With r2SCAN+rVV10, we obtain for Cd substituting for Ga (site 2 of 4) in δ-GaSe (P63mc) (12.5% Cd) (remark: doubtful) a net spin moment of the cell of 0.156 μB and a largest spin moment on one atom of 0.101 μB.